Computed values

Within r²SCAN, TiV₂NbO₈ (space group Immm, No. 71) (remark: doubtful: it includes the strain energy of another functional's geometry) is found to have a formation energy from the elements of -2.92 eV per atom.